[rev-vdW-DF2] Fe(acac)3 adsorbed on bare Cu(111), coverage 0.67 per nm², intact (remark: the same calculation in r2SCAN+rVV10 missed its lab check; partly dissociated, with a bond stretched by over 18%): E_ad (negative values indicate attraction to the surface) = -1.65 eV